As3Cs6In in P21/m, (010) surface, 12.9 Å thick by DFT (PBE) → E_vac − E_CBM 1.6 eV
W2S3Te in Pmn21, sheet, 1 layer by r²SCAN+rVV10 (remark: doubtful: it includes the strain energy of another functional's geometry) → E_form -0.6 eV atom⁻¹
In2PSb in R3m, (11-20) surface, 4.4 Å thick by DFT (PBE) → E_vac − E_CBM 3.6 eV
Cd3S2Se in Imm2, (010) surface, 12.6 Å film by hybrid DFT (HSE06) → E_vac − E_CBM 4.1 eV
Si3Sn in P3m1, (11-20) surface, H-terminated 4.0 Å slab by LAK → computed min. direct gap 3.504 eV
cesium dichloroiodide in R-3m, (11-20) surface, 9.0 Å thick by DFT (PBEsol) → IP 5.6 eV
LiNiSSe in P3m1, (11-20) surface, 3.5 Å film by PET-OMat-S (machine-learned potential) → γ_surf 0.3 J/m2
ClFLi2 in P4/mmm, (110) surface, 7.2 Å thick by DFT (PBEsol) (remark: doubtful: the cells may differ in a second way, such as a distortion that only some of them made, so their differences needn't come from the stated change) → IP 7.3 eV
Ge2NiPd2Ru in P4/nmm by DFT (PBEsol) → density of states within about 0.4 eV of the Fermi energy 0.613 states/eV per atom
lithium zinc germanate in C2/m, (010) surface, 5.8 Å thick by PBE+D3 → computed E_g 2.8 eV
TaW3 in Fm-3m, (110) surface, 4.5 Å thick by DFT (LDA) → nearest-neighbor distance averaged over all atoms 2.596 Å, film thickness t from the outermost nuclear positions 2.337 Å, minimum interatomic distance 2.572 Å
tetragonal yttrium dicarbide in I4/mmm, (100) surface, 3.6 Å thick by DFT (LDA) (remark: doubtful) → density of states within about 0.2 eV of the Fermi energy 0.342 states/eV per atom
B2CuIr2Pd in Cc by PET-MAD-S 1.6 (machine-learned potential) → arithmetic mean of the Voigt and Reuss shear moduli 78.18 GPa, E_VRH 209.7 GPa
GeSiW in Cmmm, (100) surface, 9.3 Å thick by DFT (r2SCAN) (remark: doubtful: it includes the strain energy of another functional's geometry) → γ_surf 2.1 J/m2
hcp indium, (0001) surface, 15.8 Å thick by PET-OMat-S (machine-learned potential) → γ_surf 0.2 J/m2; vs measured: In (I4/mmm): mean surface energy = 0.63 J/m² (generally measured just below melting point)
WMoGe2Si2 in C2/m, (100) surface, 16.2 Å film by DFT (PBE) → γ_surf 1.9 J/m2